Computed values

adsorbed Si3H8 reacting with adsorbed I to give adsorbed SiH3SiH2SiH2 plus adsorbed HI on the Si-terminated (110) surface of Mo3Si precovered with 5.9 I per nm², supercell area of 1.35 nm² | harmonic transition-state theory on rev-vdW-DF2 (remark: this method missed its lab check on clean surfaces' barriers; it may split as it lands; the layer rearranges into a higher form than its reference, and a lower one may exist) | common logarithm of the rate constant of the forward reaction in s⁻¹ per site, at 200 °C and unit coverages -8.9 | common logarithm of the rate constant of the forward reaction in s⁻¹ per site, at 300 °C and unit coverages -5.4 | common logarithm of the rate constant of the forward reaction in s⁻¹ per site, at 400 °C and unit coverages -3.0
reaction cyclo[CH2CH2CH2CHCHCH]* → chd* + H* on Si/Ti-terminated C54-TiSi2(131) (axes a < b < c), chd: 1,3-cyclohexadiene | harmonic transition-state theory on r2SCAN+rVV10//rev-vdW-DF2 (remark: the same calculation in rev-vdW-DF2 missed its lab check on barriers) | log10(k_f/s⁻¹) at 200 °C 9.7 | log10(k_f/s⁻¹) at 300 °C 10.2 | log10(k_f/s⁻¹) at 400 °C 10.5 | lg(k_rev/s⁻¹) at 300 °C, site-normalised, unit coverages 10.3
MoCl5(ads) → MoCl4(ads) + Cl(ads) on Mo(110) at a CO precoverage of 5.3 nm⁻², supercell area of 1.12 nm² | harmonic transition-state theory on rev-vdW-DF2 (remark: this method missed its lab check on clean surfaces' barriers; an adsorbed state may be short-lived; it may split as it lands; may be too fast, as any rise to the separated fragments isn't counted) | log10(k_f/s⁻¹) at 200 °C 10.7 | log10(k_f/s⁻¹) at 300 °C 11.0 | log10(k_f/s⁻¹) at 400 °C 11.2
the reaction Si2Cl6* → SiCl2SiCl3* + Cl* on Si-terminated CoSi2(111) precovered with 3.4 (Cp) per nm², 1.49 nm² cell | harmonic transition-state theory on RPBE//rev-vdW-DF2 (remark: the surface itself rearranges; the search may have missed a lower arrangement of the layer; the barrier may be too low, as DFT didn't follow the whole path; may be too fast, as any rise to the separated fragments isn't counted; the reactant is unbound in this method, so this means little) | log10(k_f/s⁻¹) at 200 °C -3.3 | log10(k_f/s⁻¹) at 300 °C -0.4 | log10(k_f/s⁻¹) at 400 °C 1.6
dissociation step *Rh(CH2CHCH2)(CO)2 → *Rh(CH2CHCH2)(CO) + *CO on O/Rh(111) with 7.9 O atoms per nm² already on the surface, supercell area of 1.01 nm² | harmonic transition-state theory on optB88-vdW//rev-vdW-DF2 (remark: the same calculation in rev-vdW-DF2 missed its lab check on clean surfaces' barriers; the layer rearranges into a higher form than its reference, and a lower one may exist; the saddle has no imaginary mode on a rigid slab; the search may have missed a lower arrangement of the layer; may be too fast, as any rise to the separated fragments isn't counted) | log10(k_f/s⁻¹) at 200 °C 7.5 | log10(k_f/s⁻¹) at 300 °C 8.5 | log10(k_f/s⁻¹) at 400 °C 9.2
reaction Al(C2H5)2(EtCp)* → Al(C2H5)(EtCp)* + C2H5* on Al-terminated NiAl(100) | harmonic transition-state theory on r2SCAN+rVV10//rev-vdW-DF2 (remark: the same calculation in rev-vdW-DF2 missed its lab check on barriers; an adsorbate's ring lies on the surface, and has nearly left its metal) | log10(k_f/s⁻¹) at 200 °C 7.2 | log10(k_f/s⁻¹) at 300 °C 8.2 | log10(k_f/s⁻¹) at 400 °C 8.9 | lg(k_rev/s⁻¹) at 300 °C, site-normalised, unit coverages 5.0
elementary step (CH3)3CNH2* → CH3C(CH2)(CH3)NH2* + H* on F-covered Ru(0001) with 11.8 preadsorbed F atoms per nm², supercell area of 1.02 nm² | harmonic transition-state theory on r2SCAN+rVV10//rev-vdW-DF2 (remark: the same calculation in rev-vdW-DF2 missed its lab check on clean surfaces' barriers; the barrier may be too high, as the path starts above the reactants' lowest state; may be too fast, as any rise to the separated fragments isn't counted) | log10(k_f/s⁻¹) at 200 °C 0.3 | log10(k_f/s⁻¹) at 300 °C 2.3 | log10(k_f/s⁻¹) at 400 °C 3.7
surface reaction Ir(CH2CHCH2)3_ads → Ir(CH2CHCH2)2(CH2CHCH)_ads + H_ads on Ir(211) with 5.5 × 10¹⁴ cm⁻² of preadsorbed H, supercell area of 1.82 nm² | harmonic transition-state theory on rev-vdW-DF2 (remark: this method missed its lab check on clean surfaces' barriers; the barrier may be too high, as the path starts above the reactants' lowest state; may be too fast, as any rise to the separated fragments isn't counted) | log10(k_f/s⁻¹) at 200 °C 7.8 | log10(k_f/s⁻¹) at 300 °C 8.7 | log10(k_f/s⁻¹) at 400 °C 9.4
Cu(acac)2(ads) → Cu(acac)(ads) + acac(ads) on CH3-precovered θ-CuAl2(001), Al termination (3.8 CH3/nm²), 1.83 nm² cell, acac: acetylacetonate | harmonic transition-state theory on r2SCAN+rVV10//rev-vdW-DF2 (remark: the same calculation in rev-vdW-DF2 missed its lab check on clean surfaces' barriers; the surface itself rearranges; an adsorbed state may be short-lived; it may split as it lands; the search may have missed a lower arrangement of the layer; may be too fast, as any rise to the separated fragments isn't counted) | log10(k_f/s⁻¹) at 200 °C 7.5 | log10(k_f/s⁻¹) at 300 °C 8.4 | log10(k_f/s⁻¹) at 400 °C 9.1
elementary step Ni(CH2CHCH2)2* → Ni(CH2CHCH2)(CH2CHCH)* + H* on NiSi(111) (Ni/Si termination) precovered with 2.6 H nm⁻², supercell area of 1.16 nm² | harmonic transition-state theory on optB88-vdW//rev-vdW-DF2 (remark: the same calculation in rev-vdW-DF2 missed its lab check on clean surfaces' barriers; the layer rearranges into a higher form than its reference, and a lower one may exist; may be too fast, as any rise to the separated fragments isn't counted) | log10(k_f/s⁻¹) at 200 °C 3.5 | log10(k_f/s⁻¹) at 300 °C 5.1 | log10(k_f/s⁻¹) at 400 °C 6.2 | log10 of the reactive sticking coefficient at 300 °C, neglecting site blocking by the layer 0.0
adsorbed CHCHCHCHCHCCHCH splitting into adsorbed CHCHCHCHCCHCH and CH on the η2-CuAl(001) slab (Al/Cu-terminated, axes b < c < a) | harmonic transition-state theory on RPBE//rev-vdW-DF2 | log10(k_f/s⁻¹) at 200 °C -5.0 | log10(k_f/s⁻¹) at 300 °C -1.9 | log10(k_f/s⁻¹) at 400 °C 0.3 | lg(k_rev/s⁻¹) at 300 °C, site-normalised, unit coverages 2.0
reaction MoF6* + Si* → MoF5* + SiF* on Mo/Si-terminated tetragonal MoSi2(110) | harmonic transition-state theory on RPBE//rev-vdW-DF2 (remark: a lower path, on which other bonds change too, may exist; the barrier may be too low, as DFT didn't follow the whole path) | common logarithm of the rate constant of the forward reaction in s⁻¹ per site, at 200 °C and unit coverages 5.2 | common logarithm of the rate constant of the forward reaction in s⁻¹ per site, at 300 °C and unit coverages 6.6 | common logarithm of the rate constant of the forward reaction in s⁻¹ per site, at 400 °C and unit coverages 7.6 | lg(k_rev/s⁻¹) at 300 °C, site-normalised, unit coverages -6.3
dissociation of adsorbed Al(CH3CH(CH2)CH3)Br into adsorbed AlBr and adsorbed CH3CH(CH2)CH3 on Al-terminated D023-ZrAl3(110) | harmonic transition-state theory on RPBE//rev-vdW-DF2 | log10(k_f/s⁻¹) at 200 °C 7.1 | log10(k_f/s⁻¹) at 300 °C 8.0 | log10(k_f/s⁻¹) at 400 °C 8.6 | lg(k_rev/s⁻¹) at 300 °C, site-normalised, unit coverages 10.4
the reaction Ta(CH3)(NH2)Cl2* → Ta(CH3)Cl2* + NH2* on N-terminated ε-TaN(10-11) | harmonic transition-state theory on RPBE//rev-vdW-DF2 | log10(k_f/s⁻¹) at 200 °C 6.9 | log10(k_f/s⁻¹) at 300 °C 8.1 | log10(k_f/s⁻¹) at 400 °C 9.0 | lg(k_rev/s⁻¹) at 300 °C, site-normalised, unit coverages 0.8
reaction Al(CH3)2Cl* → Al(CH3)Cl* + CH3* on Al/Sc-terminated Al3Sc(111) precovered with 2.5 Me-amd per nm², 2.03 nm² cell, Me-amd: N,N'-dimethylacetamidinate | harmonic transition-state theory on r2SCAN+rVV10//rev-vdW-DF2 (remark: the same calculation in rev-vdW-DF2 missed its lab check on clean surfaces' barriers; the layer rearranges into a higher form than its reference, and a lower one may exist; may be too fast, as any rise to the separated fragments isn't counted) | log10(k_f/s⁻¹) at 200 °C 4.9 | log10(k_f/s⁻¹) at 300 °C 6.2 | log10(k_f/s⁻¹) at 400 °C 7.1 | log10 of the reactive sticking coefficient at 300 °C, neglecting site blocking by the layer -0.7
the reaction TaF5* + Al* → TaF4* + AlF* on Al-terminated Al3Ta(110) precovered with 17.2 Al per nm², 1.4 nm² cell | harmonic transition-state theory on r2SCAN+rVV10//rev-vdW-DF2 (remark: the same calculation in rev-vdW-DF2 missed its lab check on clean surfaces' barriers; the barrier may be too low, as DFT didn't follow the whole path; a lower minimum lies just before the saddle; DFT didn't follow the whole path; may be too fast, as any rise to the separated fragments isn't counted) | common logarithm of the rate constant of the forward reaction in s⁻¹ per site, at 200 °C and unit coverages 7.5 | common logarithm of the rate constant of the forward reaction in s⁻¹ per site, at 300 °C and unit coverages 8.3 | common logarithm of the rate constant of the forward reaction in s⁻¹ per site, at 400 °C and unit coverages 8.8